Calculations on D022 VNi3 with DFT (r2SCAN) yield a first-neighbor distance r(Ni–Ni) of 2.47 Å and a distance between the nearest vanadium and nickel atoms of 2.47 Å.

Calculations on Y2Pt3ZnGa4 (P-4m2) with DFT (r2SCAN) yield a distance between the nearest platinum and gallium atoms of 2.44 Å, a distance between the nearest zinc and gallium atoms of 2.53 Å and a distance between the nearest yttrium and platinum atoms of 3.16 Å.

Calculations on Y5Ir19Si12 (P-62m, hexagonal) with DFT (r2SCAN) yield a distance between the nearest iridium and silicon atoms of 2.32 Å and a distance between the nearest yttrium and silicon atoms of 3.00 Å.

Calculations on ZrTi2Co2 (Cmc21) with DFT (r2SCAN) yield a distance between the nearest titanium and cobalt atoms of 2.32 Å and a distance between the nearest zirconium and cobalt atoms of 2.67 Å.

Calculations on ZrRhGa5 (P4/mmm, tetragonal) with DFT (r2SCAN) yield a distance between the nearest rhodium and gallium atoms of 2.51 Å, a first-neighbor distance r(Ga–Ga) of 2.74 Å and a distance between the nearest zirconium and gallium atoms of 2.88 Å.

Calculations on C7H9CuMo3N5O10 (P21/m, monoclinic) with r2SCAN+rVV10 yield a distance between the nearest nitrogen and hydrogen atoms of 1.01 Å, a distance between the nearest carbon and hydrogen atoms of 1.08 Å, a distance between the nearest carbon and nitrogen atoms of 1.31 Å, a distance between the nearest molybdenum and oxygen atoms of 1.69 Å and a distance between the nearest copper and oxygen atoms of 1.93 Å.

Calculations on CaLa4Ir2 (Ima2, orthorhombic) with DFT (r2SCAN) yield a distance between the nearest lanthanum and iridium atoms of 2.71 Å and a distance between the nearest calcium and iridium atoms of 3.09 Å.

With DFT (r2SCAN), we obtain for TbCmV2O8 (I-4m2, tetragonal) a distance between the nearest vanadium and oxygen atoms of 1.71 Å, a distance between the nearest terbium and oxygen atoms of 2.34 Å and a nearest-neighbour distance d(Cm–O) of 2.36 Å.

Calculations on Sr2AgIn2 (Amm2, orthorhombic) with DFT (r2SCAN) yield a distance between the nearest silver and indium atoms of 2.88 Å, a distance between the nearest strontium and silver atoms of 3.39 Å and a distance between the nearest strontium and indium atoms of 3.39 Å.

Calculations on CsVF5 (C2/c) with r2SCAN+U yield a distance between the nearest vanadium and fluorine atoms of 1.81 Å and a distance between the nearest cesium and fluorine atoms of 3.03 Å.

Calculations on RbKPbF6 (P-31c, trigonal) with DFT (r2SCAN) yield a distance between the nearest lead and fluorine atoms of 2.08 Å, a distance between the nearest potassium and fluorine atoms of 2.66 Å and a distance between the nearest rubidium and fluorine atoms of 2.83 Å.

With DFT (r2SCAN), we obtain for Co3Ni (R-3m, rhombohedral) a first-neighbor distance r(Co–Co) of 2.47 Å and a first-neighbor distance r(Ni–Ni) of 2.47 Å.

With DFT (r2SCAN), we obtain for K2FeP2S6 (P21/c, monoclinic) a distance between the nearest phosphorus and sulfur atoms of 2.02 Å, a distance between the nearest iron and sulfur atoms of 2.55 Å and a distance between the nearest potassium and sulfur atoms of 3.24 Å.

Calculations on CaPt (P63/mmc) with DFT (r2SCAN) yield a first-neighbor distance r(Pt–Pt) of 2.69 Å and a distance between the nearest calcium and platinum atoms of 2.95 Å.

Calculations on ZnMnIn2F6 (Fm-3m, cubic) with r2SCAN+U yield a distance between the nearest zinc and fluorine atoms of 2.05 Å, a distance between the nearest manganese and fluorine atoms of 2.13 Å and a distance between the nearest indium and fluorine atoms of 2.95 Å.

With r2SCAN+U+rVV10, we obtain for (NH4)2Co[B6O7(OH)6]2·4H2O (P-1) a distance between the nearest hydrogen and oxygen atoms of 0.97 Å, a distance between the nearest nitrogen and hydrogen atoms of 1.03 Å, a distance between the nearest boron and oxygen atoms of 1.36 Å and a distance between the nearest cobalt and oxygen atoms of 2.08 Å.

Calculations on Cu4S3Cl (Pmn21, orthorhombic) with DFT (r2SCAN) yield a distance between the nearest copper and sulfur atoms of 2.21 Å and a distance between the nearest copper and chlorine atoms of 2.41 Å.

With DFT (r2SCAN), we obtain for Sc8PTe3S3 (R-3m, rhombohedral) a distance between the nearest scandium and sulfur atoms of 2.55 Å, a distance between the nearest scandium and phosphorus atoms of 2.58 Å and a distance between the nearest scandium and tellurium atoms of 2.93 Å.

With DFT (r2SCAN), we obtain for MgSnF4 (C2/c) a distance between the nearest magnesium and fluorine atoms of 1.95 Å and a distance between the nearest tin and fluorine atoms of 2.41 Å.

With DFT (r2SCAN), we obtain for Sc6Co2Au (Immm, orthorhombic) a first-neighbor distance r(Co–Co) of 2.17 Å, a distance between the nearest scandium and cobalt atoms of 2.54 Å and a distance between the nearest scandium and gold atoms of 2.83 Å.

Calculations on NaNpO(PO4) (C2/c, monoclinic) with r2SCAN+U yield a distance between the nearest phosphorus and oxygen atoms of 1.54 Å, a distance between the nearest neptunium and oxygen atoms of 2.11 Å and a distance between the nearest sodium and oxygen atoms of 2.25 Å.

Calculations on V11FeB8 (P2/m) with DFT (r2SCAN) yield a first-neighbor distance r(B–B) of 1.77 Å, a distance between the nearest vanadium and boron atoms of 2.25 Å and a distance between the nearest iron and boron atoms of 2.27 Å.

With DFT (r2SCAN), we obtain for Ca2Pt3Sb (R-3m, rhombohedral) a distance between the nearest platinum and antimony atoms of 2.71 Å and a distance between the nearest calcium and platinum atoms of 3.19 Å.

Calculations on Mn2FeS4 (Imma, orthorhombic) with DFT (r2SCAN) yield a distance between the nearest manganese and sulfur atoms of 2.33 Å and a distance between the nearest iron and sulfur atoms of 2.42 Å.